Calculated properties

* wurtzite ZnO (space group #186), O-site C (CO), charge state 0, 2 unpaired spins: DFT-r2SCAN radial distance R of the 2 nearest Zn atoms from C 1.99 Å, force constant k of the C–Zn stretch (2 nearest Zn atoms) 5.7 eV/Å², C–Zn distance (3rd to 4th nearest Zn atoms) 2.01 Å, C–Zn bond-stretching force constant k (3rd–4th closest Zn atoms) 4.9 eV/Å²